Computed values

At the HSE06 level, cubic BaThF6 in Fm-3m shows a calculated band gap of 8.36 eV. According to optB88-vdW, RbI2 in I4/mmm has an energy of formation of -1.43 eV per atom. According to HSE06, Pd7In in I4/mmm (+2% uniaxial strain along [100]) has a density of states within about 0.2 eV of the Fermi level of 0.756 states/eV per atom, an energy relative to the unstrained cell of 0.141 meV/atom and a uniaxial stress, positive in tension of 0.193 GPa. According to PBEsol, tetragonal FeNi5Zn2C2 in I4/mmm has an energy of formation of -0.09 eV per atom. At the MACE-MPA-0 (machine-learned potential) level, YScAl2N4 in P4mm shows a lowest optical phonon at the zone centre (negative if imaginary) of -245.1 cm⁻¹. According to HSE12s, orthorhombic LiInMn2Sn2 in Imma has a net moment of 1.47 μB per atom. At the optPBE-vdW level, orthorhombic CaN6 in Fddd (lattice fixed to that of SrN6) shows a calculated band gap of 3.38 eV. At the PBEsol level, tetragonal CdZnGe2As4 in I-4 shows an energy of formation of -0.08 eV per atom. At the HSE06 level, tetragonal La6Zn4AlGa in I4/mmm shows an energy of formation of -0.40 eV per atom. At the PET-OMat-S (machine-learned potential) level, hexagonal NaIrTe2 in P6_3/mmc (biaxially strained by -0.75% in the (0001) plane) (remark: without LO-TO splitting) shows a top optical phonon of 177 cm⁻¹. According to HSE06, rhombohedral Pt2Au3 in R-3m (biaxially strained by -1% in the (0001) plane) has a volume of 16.3 Å³ per atom. According to HSE06, tetragonal NaLiIn2Te4 in I-4 (+3% [001]/[100] shear strain) has a calculated smallest direct gap of 2.128 eV.